DFT results

[PBEsol on HSE06 geometries] beta-silicon nitride, antisite silicon on the nitrogen sublattice adjacent to substitutional titanium on the silicon site, charge +3, spin 1, on the N site with 3 Si at a mean 1.74 Å, about Cs symmetry, nucleus: Ti with 6 N at 2.47 to 2.61 Å and 3 Si at 2.71 to 2.80 Å, part of the defect and with the most spin (remark: transition-metal guests' couplings missed their lab check; much of the isotropic part may be the PAW potential's error; the orbital term is left out, and may be large): isotropic HFCC of titanium-47 = 14.0 MHz
[PBEsol on HSE06 geometries] rutile titanium dioxide, substitutional fluorine on the oxygen site adjacent to substitutional fluorine on the oxygen site, charge +1, spin 1/2, about C1 symmetry, nucleus: Ti with 6 O at 1.86 to 2.03 Å, 2.87 Å from the atom with the most spin (remark: hardly checked against measurements for such a metal; this charge is never the stable one; much of the isotropic part may be the PAW potential's error; the orbital term is left out, and may be large): isotropic HFCC of titanium-47 = 3.72 MHz
[PBEsol on HSE06 geometries] wurtzite AlN in P63mc, Li on Al's site next to Ti on Al's site, charge 0, spin 1/2, about Cs symmetry, nucleus: Ti with 4 N at 1.84 to 1.93 Å, part of the defect, 4.97 Å from the atom with the most spin (remark: transition-metal guests' couplings missed their lab check): isotropic HFCC of titanium-47 = -0.79 MHz, ⁴⁷Ti anisotropic hyperfine coupling b (A∥ = a + 2b) = -0.14 MHz
[DD-PBE0 on HSE06 geometries] tetragonal STO in I4/mcm, substitutional cobalt on the titanium site, charge -1, spin 2, about C1 symmetry, nucleus: Ti with 6 O at 1.84 to 2.04 Å, 3.87 Å from the atom with the most spin, mean of 3 alike (remark: hardly checked against measurements for such a metal; the ground state is unsure; some of the distortion may be the host's own): isotropic HFCC of titanium-47 = -1.74 MHz, ⁴⁷Ti anisotropic hyperfine coupling b (A∥ = a + 2b) = -0.29 MHz
[hybrid DFT (HSE06)] HZO (HfZrO4) in Pc, substitutional gallium on the hafnium site adjacent to substitutional titanium on the hafnium site, polar orthorhombic phase, Hf and Zr in alternate (001) planes, charge 0, spin 1/2, about C1 symmetry, nucleus: Ti with 7 O at 1.85 to 2.38 Å, part of the defect, 1.85 Å from the atom with the most spin (remark: transition-metal guests' couplings missed their lab check; a lower, rearranged state exists; much of the isotropic part may be the PAW potential's error; the orbital term is left out, and may be large): isotropic HFCC of titanium-47 = 3.94 MHz
[hybrid DFT (HSE06)] cubic indium(III) oxide, substitutional nitrogen on the oxygen site adjacent to substitutional titanium on the indium site, charge +1, spin 1/2, on the In site with 6 O at a mean 2.19 Å, about C1 symmetry, nucleus: Ti with 5 O at 1.90 to 2.19 Å and 1 N at 2.02 Å, part of the defect, 2.02 Å from the atom with the most spin (remark: transition-metal guests' couplings missed their lab check; this charge is never the stable one): isotropic HFCC of titanium-47 = 5.21 MHz, ⁴⁷Ti anisotropic hyperfine coupling b (A∥ = a + 2b) = 0.13 MHz
[r2SCAN on HSE06 geometries] HfO2 in Pca21, Ti on Hf's site, charge +1, spin 1/2, about C1 symmetry, nucleus: Ti with 7 O at 1.89 to 2.26 Å, part of the defect, 2.14 Å from the atom with the most spin (remark: transition-metal guests' couplings missed their lab check; a lower, rearranged state exists; much of the isotropic part may be the PAW potential's error; the electron may be partly the host's own; the orbital term is left out, and may be large; in a test radical the isotropic part was over 25% off the all-electron value): isotropic HFCC of titanium-47 = 5.35 MHz